Computed values

The reaction Ru(EtCp)2 → C14H17Ru* + H* (by C-H scission, on the surface's metal atoms; Ru(EtCp)2 = bis(ethylcyclopentadienyl)ruthenium) at a full inhibitor layer of butylamine (bound by BuNH2 → C4H10N* + ½ H2; 5.6 per nm²) on clean (100)-oriented TiN surface (surface cell area 1.78 nm², p = 10 Pa) was studied in transition-state theory on rev-vdW-DF2//r2SCAN+rVV10 (remark: not checked against measurements; a higher saddle may lie on the way; assumes that the H is carried off; from a constrained structure, not a true saddle; its electronic state is in doubt; other bonds change too; with estimated vibrations), where its log₁₀ of the net reaction rate per surface site (s⁻¹) at 150 °C, side reactions ignored equals -29.9, its log₁₀ of the net reaction rate per surface site (s⁻¹) at 250 °C, side reactions ignored equals -24.4 and its log₁₀ of the net reaction rate per surface site (s⁻¹) at 350 °C, side reactions ignored equals -20.6.

Within transition-state theory on optB88-vdW//r2SCAN+rVV10, the reaction O-H* + MoO2Cl2 → O-MoOCl2(OH)* at a full inhibitor layer of aniline (bound by aniline + OH* → C6H6N* + H2O; 3.9 per nm²), less one molecule per cell, on amorphous Ta2O5 surface bearing 4.7 OH groups per nm² (surface cell area 1.27 nm², p = 10 Pa) (remark: not checked against measurements; an unconfirmed saddle; one patch of a glass that a learned potential made; the product can fall back, so it assumes a further step that takes 1 s; the slab has a lower form; with estimated vibrations) is found to have a log₁₀ of the net reaction rate per surface site (s⁻¹) at 250 °C, side reactions ignored of -6.5, a log₁₀ of the net reaction rate per surface site (s⁻¹) at 400 °C, side reactions ignored of -8.1 and a log₁₀ of the net reaction rate per surface site (s⁻¹) at 550 °C, side reactions ignored of -9.2.

Within transition-state theory on HSE06-D3(BJ)//r2SCAN+rVV10, the reaction O-H* + RuCpEt(CO)2 → O-Ru(C5H5)(CO)2* + C2H6 (RuCpEt(CO)2 = dicarbonyl(cyclopentadienyl)(ethyl)ruthenium) on hydroxylated monoclinic ZrO2 (-111) surface with a bridging OH density of 4.5 nm⁻² (surface cell area 1.33 nm², p = 10 Pa) (remark: r2SCAN+rVV10 missed its lab check on sticking probabilities; the saddle may be that of another motion; with estimated vibrations) is found to have a log₁₀ of the net reaction rate per surface site (s⁻¹) at 150 °C, side reactions ignored of -10.5, a log₁₀ of the net reaction rate per surface site (s⁻¹) at 250 °C, side reactions ignored of -8.7, a log₁₀ of the net reaction rate per surface site (s⁻¹) at 350 °C, side reactions ignored of -7.4 and a log₁₀ of the net reaction rate per surface site (s⁻¹) at 450 °C, side reactions ignored of -6.4.

Within transition-state theory on rev-vdW-DF2//r2SCAN+rVV10, the reaction O-H* + Hf(NMe2)4 → O-Hf(NMe2)3* + HNMe2 (Hf(NMe2)4 = tetrakis(dimethylamido)hafnium) at a full inhibitor layer of hexanethiol (bound by HexSH + OH* → C6H13S* + H2O; 4.2 per nm²) on amorphous HfO2 surface bearing 6.7 OH groups per nm² (surface cell area 1.19 nm², p = 10 Pa) (remark: not checked against measurements; a higher saddle may lie on the way; from a constrained structure, not a true saddle; one patch of a glass that a learned potential made; the top may be a constrained point on the way into the layer; with estimated vibrations) is found to have a log₁₀ of the net reaction rate per surface site (s⁻¹) at 150 °C, side reactions ignored of -39.8, a log₁₀ of the net reaction rate per surface site (s⁻¹) at 250 °C, side reactions ignored of -33.7 and a log₁₀ of the net reaction rate per surface site (s⁻¹) at 350 °C, side reactions ignored of -29.6.